Calculated properties

Task: estimate the r2SCAN+rVV10 result for Pt₄NiAl₂Co₃ in Amm2, orthorhombic.
Answer: formation energy per atom -0.48 eV per atom

Q: What does DFT-PBEsol give for CaHOF in Pmn2₁, orthorhombic?
A: The formation energy per atom is -2.70 eV per atom.